formula  case  method  remark  ΔE_mix vs. isostructural 2D TaS₂ and 2D WS₂ [meV/atom]
Ta3WS8  sheet  SevenNet-l3i5 (machine-learned potential)  doubtful: the cell and its end members may not have kept one structure  5.222